formula; space group; method; real part of the dielectric constant at a wavelength of 633 nm; imaginary part of the relative permittivity at 633 nm
Y4ZrP5; I4/mmm; r²SCAN; 8.1; 11